Within HISS, NiRhPt4Al6 (#139) is found to have a calculated band-gap energy of 0.00 eV. Within rev-vdW-DF2, Ba4Cl3FAt4 (#121) is found to have a me* of 0.46 m_0. PdAg2 (#164) (on the lattice of PdZn2) was studied in r2SCAN meta-GGA (remark: without LO-TO splitting), where its highest-frequency Γ mode without LO–TO splitting equals 263 cm^-1. RhZnAl4 (#141) was studied in r2SCAN meta-GGA, where its electrical resistivity at 300 K equals 10.5 μΩ-cm. Sn2Cd3S2Te3 (#166) was studied in r2SCAN meta-GGA (remark: doubtful: the cell's symmetry or starting geometry may have kept it from a lower structure), where its heat of formation equals -0.41 eV atom⁻¹. HfPt2Se5Te (#156) (-1.6% biaxial strain in the (0001) plane) was studied in r²SCAN+D3(BJ) (remark: without LO-TO splitting), where its highest-frequency Γ mode without LO–TO splitting equals 234 cm^-1. Within SCAN+rVV10, K3ScNb2O8 (#164) is found to have a me* of 1.02 m_0. HgAs2 (#69) was studied in GGA-PBEsol (remark: without LO-TO splitting), where its highest-frequency Γ mode without LO–TO splitting equals 230 cm^-1.